- cubic Al1 Co1 Si1 (F-43m, No. 216), neutral silicon-site vacancy, cell size N_atoms = 24: hybrid DFT (HSE06) N(E) within ~0.4 eV of EF 0.448 states/eV per atom
- mcbirneyite (copper(II) orthovanadate), (001) slab, 18.2 Å thick film: DFT (PBEsol) (remark: doubtful) work function Φ 6.50 eV